Simulation summary

r2SCAN meta-GGA gives Li4CuZnSi2 (I-42d) an incompressibility of 67 GPa.
DFT (PBEsol) gives Bi2PdO4 (P4/ncc) a heat of formation of -1.05 eV/atom.
r2SCAN meta-GGA predicts that Ag3HgNbO4 (P1) has a heat of formation of -1.23 eV/atom.
r²SCAN+U, Reuss's bound at 300 K predicts that Pt2TiO6 (P4_2/mnm) has a Reuss-averaged bulk modulus at 300 K from r2SCAN with a Hubbard U correction of 245.7 GPa.
r²SCAN+rVV10, for the best-conducting or the mean polarisation gives KTl15Bi4 (P4/mmm) a lowest plasmon energy ħω_p (highest-conductivity or averaged polarization) of 10.50 eV.
HSE06 hybrid DFT gives Th3PoO8 (R-3m) a computed electronic band gap of 4.87 eV.
phonons at Γ and the response to a field (r²SCAN+rVV10) predicts that NaYSnTe3 (Imm2) (temperature: 600, bands: hse06, carriers: holes, doping: 19) has an ε_static as supplied to AMSET of 35.5 and an effective energy of the polar optical phonons of 18 meV.
r²SCAN+U gives GaTiSbO6 (P4_2nm) a heat of formation of -2.36 eV/atom.
MPB, on r²SCAN with the gap of HSE06 gives BeAs2 (C2/c) a minimum waveguide pitch (two guides, λ = 1550 nm) of 1024 nm.
r2SCAN meta-GGA gives Zr5Al4 (P6_3/mcm) a second-highest principal plasma energy divided by the highest of 0.58, a solar absorptance αs (flat surface) of 44 %, a visible light transmission (VLT) at 200 nm film thickness of 0.00 %, a plasmonic figure of merit −ε′/ε″ at 555 nm of 0.01, a reflectance at 555 nm of 51 % and a difference in %R between polarizations (λ = 555 nm) of 3 points.
G0W0@r²SCAN predicts that LiSbO2 (C2/c) has a computed Eg^dir (G0W0, no excitonic effects) of 4.73 eV.
a learned potential, on a structure that the potential relaxed and DFT didn't gives Mg2InN (P6_3/mmc) a volume of the MLFF-optimized structure without DFT optimization of 17.75 Å^3/atom, a ΔEf with both energy and relaxation from an ML potential instead of DFT of -0.476 eV/atom and a MLIP energy above competing phases (MLIP-relaxed structure, no DFT relaxation) of 118 meV atom⁻¹.
Boltzmann equation in PET-OMat, on a structure that the potential relaxed and DFT didn't gives CaFeN (P4_2/mmc) (temperature: 300) (remark: without scattering by electrons or spins; metallic, and in good metals electrons carry most of the heat; the lattice part leaves out scattering by electrons, so may be too high) an orientationally averaged κph at T = 300 K from the BTE with MLIP force constants of 11.07 W/m-K, a lattice contribution to the thermal conductivity at 300 K, maximum over all directions (Boltzmann transport, machine-learnt potential) of 13.75 W/m-K, a Boltzmann-transport lattice thermal conductivity κl along the poorest-conducting direction at 300 K from a machine-learned force field of 5.70 W/m-K, a lattice thermal conductivity anisotropy ratio κ_max/κ_min at 300 K (BTE, machine-learned potential) of 2.41, an isotopically pure mean κL at 300 K (MLIP, BTE) of 11.24 W/m-K and a κ_lat (a axis, 300 K, MLIP-BTE) of 13.75 W/m-K.
r²SCAN's bands fitted to HSE06's (with spin-orbit coupling) predicts that Cu2AuVSe4 (P-42c) has an electronic band gap used (HSE06 hybrid functional, spin-orbit effects included) of 1.44 eV.
r2SCAN meta-GGA predicts that V4ZnGa9 (Cmmm) has a maximum on-site magnetic moment of 1.77 Bohr magnetons, a saturation magnetisation μ_0M_s of 0.00 T, an unsigned degree of spin polarisation at EF of 0.00 % and a ferromagnetic stabilization energy relative to the lowest competing magnetic order of -105 meV per magnetic atom.
r²SCAN+rVV10 gives SrBeI4 (Pnna) a heat of formation of -1.28 eV/atom.
r2SCAN meta-GGA predicts that the (210) surface plane of LiMgGa (Pnma) has a surface energy γ of 0.66 J m⁻².
r2SCAN meta-GGA gives MgWO4 (P-1) a density ρ of 4.52 g/cc, a decomposition energy (negative if stable) of 64 meV atom⁻¹ and a cohesive energy per atom of 6.10 eV/atom. Experiment gives MgWO4 (monoclinic, P2/c) a density of 6.8 g/cm³.
DFT (PBEsol) gives Cs6CdTl6Ge6 (R-3) a computed electronic band gap of 0.74 eV.
r2SCAN meta-GGA gives FeNiPtCu (Pmmm) an incompressibility of 205 GPa.
HSE06 hybrid DFT gives KCaVO4 (P2_1/c) an atomic volume of 19.6 Å^3/atom.
r2SCAN meta-GGA predicts that Sc8O (P-3m1) has a fully quasi-harmonic mean linear thermal expansivity at T = 300 K computed with r2SCAN of 11.6 ×10⁻⁶ K⁻¹ and a proportion of the positive part of the thermal expansion coefficient α at 300 K cancelled by phonons with Grüneisen parameter γ < 0, from the r2SCAN functional of 0.00 %.
a model fitted to full electron-phonon transport (PBEsol, on bands fitted to HSE06's, with spin-orbit coupling) gives HfBr2 (P6_3/mmc) (carriers: holes) a highest direction-averaged hole power factor (PF), modeled by a fit to full matrix elements of 94 μW/(cm K²).
r2SCAN meta-GGA predicts that SrLa2Nb2WO12 (I4_1/a) has a heat of formation of -3.23 eV/atom.
r2SCAN meta-GGA predicts that the (012) surface plane of KBa3O2 (Pmmn) has a surface energy γ of 0.19 J m⁻².
r2SCAN meta-GGA predicts that Sm3VO7 (P2_1/c) (temperature: 300) has a maximum directional lattice thermal conductivity at 300 K from the Boltzmann transport equation with r2SCAN of 3.30 W/m-K, a Tr(κL)/3 of the isotopically pure material at 300 K (BTE, r2SCAN functional) of 2.69 W/m-K, a Γ_4ph/Γ_total of heat-carrying phonons at 300 K (r2SCAN, BTE) of 6.5 %, a mean free path above which phonons carry half of the heat at 300 K (Boltzmann transport, r²SCAN) of 29.2 nm, a κL along a at 300 K (BTE, r2SCAN) of 2.11 W/m-K and a r2SCAN lattice thermal conductivity κL in the b direction at 300 K from the phonon Boltzmann equation of 2.61 W/m-K.
r2SCAN meta-GGA gives Na3Li2Ge3 (P63/mcm) a heat of formation of -0.11 eV/atom.
r2SCAN meta-GGA gives CuGaS2 (Pca2_1) an incompressibility of 85 GPa. When CuGaS2 (chalcopyrite, I-42d) is measured, the bulk modulus is 97 GPa.
r2SCAN meta-GGA predicts that Rb2Nb3W3O14F4 (Pmm2) has an energy width ΔE of the transparent range above the lowest plasmon resonance of 2.02 eV, a hyperbolic window width ΔE of 0.40 eV, a chroma √(a*² + b*²) of 23, a perceptual lightness L* of 42, an a* of 3 and a b* (yellowness/blueness) of 23.
r2SCAN meta-GGA predicts that MnNi7 (Fm-3m) has an incompressibility of 205 GPa.
r2SCAN meta-GGA predicts that tetragonal SnP has a heat of formation of -0.01 eV/atom.
HSE06 hybrid DFT predicts that FeRuP8 (P-1) has a computed electronic band gap of 1.45 eV.